With PET-OMat-S (machine-learned potential), we obtain for tetragonal Zr2PtAg [P4/mmm] a V/N of 20 Å³ per atom.
With SevenNet-l3i5 (machine-learned potential), we obtain for B20 CoGe [P213] a ΔE relative to C2/m of 18.43 meV atom⁻¹.
With PBE+D3(BJ), we obtain for rhombohedral Bi2Se3 a Hill shear modulus of 24.16 GPa, a VRH Young's modulus of 60.15 GPa, an elastic stiffness coefficient c11 of 87.12 GPa, an elastic stiffness coefficient c12 of 23.67 GPa and an elastic stiffness coefficient c13 of 25.25 GPa. Measurements on Bi2Se3 (rhombohedral, R-3m) find a Young's modulus of 58.6 GPa (298 K, 360 nm polycrystalline (001)-oriented film on sapphire, nanoindentation).
Calculations on MgZnO2 [R-3m] (-2% uniaxial strain along [0001]) with PBEsol yield a strain averaged over the two transverse directions of 0.495 %.